Task: estimate the one-shot HSE06 on r2SCAN+rVV10 orbitals and geometries result for a free-standing (101) slab of nonpolar orthorhombic (Pbcn) Hf0.5Zr0.5O2 with 7 cation layers (indexed with a = 4.9 Å, b = 5.7 Å, c = 5.2 Å, alternating Hf/Zr layers, no adsorbates) (remark: not checked against measurements; the k-mesh can miss a band edge).
Answer: E_vac − E_CBM(bulk) averaged over both faces 1.49 eV

Task: estimate the PBEsol Born charges result for the cell's unreacted O-H bonds (4, held in place) around the step O-H* + Mo(NtBu)2(NMe2)2 → O-Mo(NtBu)2(NMe2)* + HNMe2 on OH-terminated α-cristobalite SiO2(101) with 4.9 single Si-OH groups per nm² (A_cell = 1.6 nm²) (remark: not checked against measurements; rough, from few k-points).
Answer: total IR int. of their str. modes (before step, out-of-plane E-field) 24 km/mol

Task: estimate the ωB97M-V/SMD//B3LYP-D4 result for the aqueous cleavage of the B-N bond of B(OH)2-NHSiH3 (a cluster model of SiBN) by F⁻ (3 further explicit waters, etchant at 1 mol/L, associative path) (remark: this method missed its lab check; the change with temperature is unreliable).
Answer: effective activation Gibbs energy at 80 °C (maximum rise above the lowest preceding minimum, reactants included) 83.7 kJ/mol and log10 of the Eyring rate constant per bond (s⁻¹) at 80 °C and 1 M etchant 0.5

Q: What does r2SCAN with a full core hole give for an O atom (neighbours Zn at 2.05 Å (which has 4 O), In at 2.08 Å (5 O), In at 2.17 Å (6 O), In at 2.18 Å (6 O)) in amorphous In-Ga-Zn oxide (In:Ga:Zn = 5:1:6) (defect-free, quenched sample 1, 1 eV broadening, energy scale calibrated to ZnO's measured peak) (remark: not checked against measurements; a learned potential made the glass)?
A: The O K-edge σ_abs at peak 1 of 2 is 0.89 Mb and the O K-edge XANES peak height (absolute cross section, 2nd of 2 peaks) is 1.00 Mb.

Task: estimate the r2SCAN+rVV10 with HSE06 band edges result for interstitial Zn in zinc-blende InAs (F-43m) (with the pure elements as reservoirs) (remark: a lower state may be missing; not checked against measurements).
Answer: formation energy (EF = Eg/2) 0.72 eV and preferred defect charge q with the electron chemical potential at mid-gap 2 e

Task: estimate the DFT-r2SCAN result for an O atom (bonded to 4 In; 3.07 Å from the defect) at interstitial H (charge -1; as a hydroxyl; nearest metals In at 2.3 Å, In at 2.7 Å, Zn at 2.8 Å, In at 2.8 Å and Zn at 3.0 Å) in non-crystalline In-Zn oxide of metal composition In:Zn = 1:1 (remark: such values missed their lab check; a learned potential made the glass; it may ionize in a larger cell; metals trap two of the electrons, and in HSE06 such forms are almost never as stable as charge +1; includes a lasting rearrangement of the glass).
Answer: ¹⁷O QCC (C_Q) -2.09 MHz and quadrupole asymmetry parameter η 0.76

Task: estimate the r2SCAN+rVV10 result for the reaction SiMe2(NMe2)2 → SiMe2(NMe2)* + NMe2* (SiMe2(NMe2)2 = bis(dimethylamino)dimethylsilane) on bare Mo(110) surface (slab cell with a surface area of 1.12 nm²) (remark: crowded by its periodic images).
Answer: Bader partial charge on the reacting Si atom in the transition-state structure 2.01 e and Bader partial charge on the reacting N atom in the transition-state structure -1.20 e

Task: estimate the dielectric-dependent range-separated hybrid r2SCAN result for Bi on O's site in free-standing monolayer BiOCl (remark: a further charge may be stable).
Answer: favored charge state with the Fermi energy at the gap centre 1 e, highest accessible stable charge state q 1 e and lower end of the range of stable charges -2 e

Q: What does r2SCAN-D4//ωB97X-D3(BJ) give for the gas-phase dissociative ionization e⁻ + GaH(NEtMe) → Ga(NEtMe) + H⁺ + 2 e⁻ (remark: not checked against measurements)?
A: The reaction threshold energy from thermochemistry at 0 K is 15.05 eV.

Task: estimate the r2SCAN + Boltzmann transport with a constant mean free path result for Nb4KO5F (No. 123) (r²SCAN geometry) (remark: this method missed its lab check; a component's sign depends on the scattering that is assumed; so anisotropic that a polycrystal's value can lie far from the mean).
Answer: ordinary low-field Hall coefficient RH for B ∥ a at 295 K (negative for electrons) -3.38 ×10⁻¹⁰ m³/C, initial slope dρ_H/dB of the ordinary Hall resistivity at 295 K for B ∥ c (negative if electron-like) -3.55 ×10⁻¹⁰ m³/C and directional mean of the ordinary Hall coefficient for ωcτ ≪ 1 at 295 K (RH < 0 for electrons) -3.44 ×10⁻¹⁰ m³/C

Q: What does scalar-relativistic ωB97M-V give for the K–Ag pair (neutral atoms, isolated) (lowest-energy spin-unrestricted solution found) (remark: unlike r2SCAN's)?
A: The net number of unpaired spins at a separation of 0.4 Å is 2 and the net number of unpaired spins at a separation of 0.45 Å is 2.

Task: estimate the DFT-HSE06 result for substitutional Cl at the O site in a-InGaZnO with In:Ga:Zn = 1:3:6 (EF = EC, with ½Cl2 and ½O2 as reference states) (remark: a learned potential made the glass; not checked against measurements; some of its traps are shallow in r2SCAN, and may ionise in a larger cell).
Answer: root-mean-square deviation of the formation energy from its site average, charge -1 1 eV

Task: estimate the PBEsol on r2SCAN+rVV10 geometries result for a free-standing (011) film of 5 cation layers cut from polar orthorhombic (Pmn21) HfO2 (indexed on a 3.4 × 5.1 × 3.8 Å cell, with 1 × (OH⁻ added on the positive face and H⁺ added on the negative face) per 43 Å² cell, faces named by its polarization as cut) (remark: not checked against measurements; the film left that phase as it relaxed, and what it became depends on the search; rough, as the bare film leaves this phase).
Answer: ΔE per surface charge pair added by H2O uptake, vs. the bare slab (negative if favorable) -0.095 eV

Q: What does HSE06 on r2SCAN+rVV10 geometries give for HfO2 in the tetragonal P42/nmc phase with 12.5% lanthanum and 6.25% tungsten substitution on the cation sublattice (fully relaxed, single Hf26La4W2O64 SQS) (remark: the same calculation in r2SCAN+rVV10 missed its lab check; the tetragonal cell is distorted, and is tetragonal only on average)?
A: The relative energy with respect to the ferroelectric Pca2_1 phase is -23.9 meV per formula unit.

Task: estimate the DFT-PBEsol result for Ru self-diffusion along the (20-21)[1-210] symmetric tilt grain boundary in hcp Ru (remark: the same calculation in r2SCAN missed its lab check).
Answer: formation energy of a Ru vacancy, E_f^vac 2.01 eV and formation energy of the Ru self-interstitial atom (SIA) 5.04 eV

Task: estimate the harmonic transition-state theory on optB88-vdW//rev-vdW-DF2 result for the reaction Sc(N(CH3)2)3* + H* → Sc(N(CH3)2)2* + HN(CH3)2* on Al/Sc-terminated Al3Sc(111) (remark: the same calculation in rev-vdW-DF2 missed its lab check on barriers; the saddle is only one stage's, and another may be higher; DFT didn't follow the whole path).
Answer: 200 °C forward rate constant per site at unit coverages, log10(k/s⁻¹) 2.2, 300 °C forward rate constant per site at unit coverages, log10(k/s⁻¹) 4.3, 400 °C forward rate constant per site at unit coverages, log10(k/s⁻¹) 5.7 and log10(k_rev/s⁻¹) at 300 °C, per site at unit coverages 8.5

Q: What does ωB97M(2)//PBE0-D3(BJ) give for the gas-phase reaction PMe2(OEt) → PMe2 + OEt (remark: not checked against measurements)?
A: The bond dissociation energy at 298 K (as an enthalpy) is 358.9 kJ/mol.

Task: estimate the DD-PBE0 on r2SCAN geometries result for a single interstitial Ru atom in a-AlN (charge state q = +1, arithmetic mean over cells) (remark: not checked against measurements; a learned potential made the glass).
Answer: migration barrier over 10 Å from the lowest-energy site 3.15 eV

Task: estimate the r2SCAN+rVV10 result for HF-covered hydroxylated anatase TiO2(001) (terminal OH density 4.7 nm⁻², HF coverage 0.8 nm⁻²) (A = 1.28 nm² per surface cell) (remark: a rebuilt layer, which a real surface needn't reach).
Answer: mean atoms-in-molecules (AIM) charge by Bader partitioning for added H with O coordination number 1 0.61 e and mean H-O bond length for added H bonded to 1 O 0.965 angstrom

Q: What does DFT-r2SCAN give for a Ga atom (bonded to 4 O; 3.60 Å from the defect) at an O vacancy holding one H (charge -1; as H on metal; the missing O was bonded to 3 In; nearest metals In at 1.9 Å, In at 1.9 Å, In at 2.0 Å, Zn at 2.9 Å and Ga at 3.5 Å) in amorphous InGaZnO4 (cooled at 3 K/ps) (remark: not checked against measurements; a learned potential made the glass; metals trap two of the electrons, and in HSE06 such forms are almost never as stable as charge +1; includes a lasting rearrangement of the glass; without the cell's charged background, about 0.2 eV higher per unit of positive charge; with the core hole its sign may differ)?
A: The Ga 1s BE shift (initial state only) vs. mean Ga BE of the defect-free film is -0.55 eV and the initial-state contribution to the Ga 1s binding energy shift, referenced to the same atom with no defect present is -0.11 eV.

Task: estimate the PBEsol on HSE06 geometries result for Ge incorporated on the Si sublattice in beta-Si3N4 (charge -1, spin 1/2, about Cs symmetry, nucleus: Ge with 4 N at 1.88 to 1.92 Å, part of the defect and with the most spin) (remark: this charge is never the stable one).
Answer: nuclear quadrupole coupling constant CQ of ⁷³Ge -19.9 MHz and ∫(ρ↑ − ρ↓) dV over the atom's Voronoi cell 0.302 electrons

Task: estimate the DFT-r2SCAN result for an O atom (neighbours In at 2.05 Å (which has 4 O), In at 2.06 Å (6 O), In at 2.07 Å (6 O); 2.53 Å from the defect) at interstitial H (charge -1; as H on metal; nearest metals Zn at 1.6 Å, In at 1.9 Å, In at 2.9 Å, Zn at 3.1 Å and In at 3.5 Å) in amorphous In-Zn oxide (In:Zn = 5:1) (remark: such values missed their lab check; a learned potential made the glass; usually not the lowest form at this charge).
Answer: ¹⁷O QCC (C_Q) 5.65 MHz and quadrupole asymmetry parameter η 0.06

Task: estimate the DFT-r2SCAN result for substitutional F on the O site in amorphous In-Zn-O (In:Zn = 1:3) (fourfold oxygen site, bonds of 2.08, 2.11 and 2.35 Å to In and 2.15 Å to Zn before defect formation) (remark: a learned potential made the glass; not checked against measurements; one site in one model; in a larger cell the conduction band may take its electrons).
Answer: transition level ε(−1/+1) measured down from the CBM -1.97 eV

Task: estimate the rev-vdW-DF2 result for substitutional Ga at a lattice site 2.2 Å below the stepped Ir(211) surface.
Answer: height h of Ga above the top atoms of the bare surface -2.29 angstrom, off-centre displacement of the gallium atom 0.04 angstrom, Ga–Ir NN distance 2.60 angstrom, q_Bader(Ga) 0.86 e and largest host-lattice atomic displacement u_max 0.07 angstrom